Within r²SCAN, Ti3NbIr in No. 2 is found to have a Fermi-level DOS projected onto Ti 3d orbitals (per eV per Ti atom) of 1.07, a Fermi-level DOS projected onto Nb 4d orbitals (per eV per Nb atom) of 0.93 and a Fermi-level DOS projected onto Ir 5d orbitals (per eV per Ir atom) of 0.21.

YPdCuSi2 in I-4m2 was studied in r²SCAN, where its Fermi-level DOS projected onto Y 4d orbitals (per eV per Y atom) equals 0.46, its Fermi-level DOS projected onto Pd 4d orbitals (per eV per Pd atom) equals 0.20, its Fermi-level DOS projected onto Cu 3d orbitals (per eV per Cu atom) equals 0.12 and its Fermi-level DOS projected onto Si 3p orbitals (per eV per Si atom) equals 0.28.

Within r²SCAN, LaNiRhAl2 in No. 129 is found to have a Fermi-level DOS projected onto La 5d orbitals (per eV per La atom) of 0.81, a Fermi-level DOS projected onto La 4f orbitals (per eV per La atom) of 0.068, a Fermi-level DOS projected onto Ni 3d orbitals (per eV per Ni atom) of 0.46, a Fermi-level DOS projected onto Rh 4d orbitals (per eV per Rh atom) of 0.22 and a Fermi-level DOS projected onto Al 3p orbitals (per eV per Al atom) of 0.45.

Within r²SCAN, Mg4VRh5 in No. 123 is found to have a Fermi-level DOS projected onto V 3d orbitals (per eV per V atom) of 1.47 and a Fermi-level DOS projected onto Rh 4d orbitals (per eV per Rh atom) of 0.50.

Within r²SCAN, Hf5Fe4Rh in No. 123 is found to have a Fermi-level DOS projected onto Hf 5d orbitals (per eV per Hf atom) of 0.29, a Fermi-level DOS projected onto Fe 3d orbitals (per eV per Fe atom) of 0.30 and a Fermi-level DOS projected onto Rh 4d orbitals (per eV per Rh atom) of 0.41.

Lu2Fe2O7 in No. 227 was studied in r²SCAN+U, where its Fermi-level DOS projected onto Lu 5d orbitals (per eV per Lu atom) equals 0.015, its Fermi-level DOS projected onto Lu 4f orbitals (per eV per Lu atom) equals 0.010, its Fermi-level DOS projected onto Fe 3d orbitals (per eV per Fe atom) equals 0.20 and its Fermi-level DOS projected onto O 2p orbitals (per eV per O atom) equals 0.21.

indium(I) selenide (In2Se) in No. 194 was studied in r²SCAN+rVV10, where its Fermi-level DOS projected onto In 5s orbitals (per eV per In atom) equals 0.068, its Fermi-level DOS projected onto In 5p orbitals (per eV per In atom) equals 0.28 and its Fermi-level DOS projected onto Se 4p orbitals (per eV per Se atom) equals 0.098.

Ti3Pt2Zn in No. 51 was studied in r²SCAN, where its Fermi-level DOS projected onto Ti 3d orbitals (per eV per Ti atom) equals 0.59, its Fermi-level DOS projected onto Pt 5d orbitals (per eV per Pt atom) equals 0.17 and its Fermi-level DOS projected onto Zn 3d orbitals (per eV per Zn atom) equals 0.010.

BaPd2Zn2 in No. 139 was studied in r²SCAN, where its Fermi-level DOS projected onto Ba 5d orbitals (per eV per Ba atom) equals 0.50, its Fermi-level DOS projected onto Pd 4d orbitals (per eV per Pd atom) equals 0.20 and its Fermi-level DOS projected onto Zn 3d orbitals (per eV per Zn atom) equals 0.005.

Within r²SCAN, HfNb6Mo2 in No. 12 is found to have a Fermi-level DOS projected onto Hf 5d orbitals (per eV per Hf atom) of 0.78, a Fermi-level DOS projected onto Nb 4d orbitals (per eV per Nb atom) of 0.97 and a Fermi-level DOS projected onto Mo 4d orbitals (per eV per Mo atom) of 0.78.

Within r²SCAN, Y7Zr in No. 225 is found to have a Fermi-level DOS projected onto Y 4d orbitals (per eV per Y atom) of 1.01 and a Fermi-level DOS projected onto Zr 4d orbitals (per eV per Zr atom) of 1.37.

Within r²SCAN, Ta6Fe5Ni in No. 71 is found to have a Fermi-level DOS projected onto Ta 5d orbitals (per eV per Ta atom) of 0.63, a Fermi-level DOS projected onto Fe 3d orbitals (per eV per Fe atom) of 0.42 and a Fermi-level DOS projected onto Ni 3d orbitals (per eV per Ni atom) of 0.65.

Within r²SCAN, PtCu6Au in No. 123 is found to have a Fermi-level DOS projected onto Pt 5d orbitals (per eV per Pt atom) of 0.19, a Fermi-level DOS projected onto Cu 3d orbitals (per eV per Cu atom) of 0.089 and a Fermi-level DOS projected onto Au 5d orbitals (per eV per Au atom) of 0.048.

Within r²SCAN+rVV10, AuBiSb in C2 is found to have a Fermi-level DOS projected onto Au 5d orbitals (per eV per Au atom) of 0.10, a Fermi-level DOS projected onto Bi 6s orbitals (per eV per Bi atom) of 0.046, a Fermi-level DOS projected onto Bi 6p orbitals (per eV per Bi atom) of 0.29, a Fermi-level DOS projected onto Sb 5s orbitals (per eV per Sb atom) of 0.054 and a Fermi-level DOS projected onto Sb 5p orbitals (per eV per Sb atom) of 0.36.

Within r²SCAN, V3AlC in No. 62 is found to have a Fermi-level DOS projected onto V 3d orbitals (per eV per V atom) of 1.11, a Fermi-level DOS projected onto Al 3p orbitals (per eV per Al atom) of 0.12 and a Fermi-level DOS projected onto C 2p orbitals (per eV per C atom) of 0.067.

Within r²SCAN, Ca5PdAu2 in No. 55 is found to have a Fermi-level DOS projected onto Ca 3d orbitals (per eV per Ca atom) of 0.41, a Fermi-level DOS projected onto Pd 4d orbitals (per eV per Pd atom) of 0.043 and a Fermi-level DOS projected onto Au 5d orbitals (per eV per Au atom) of 0.031.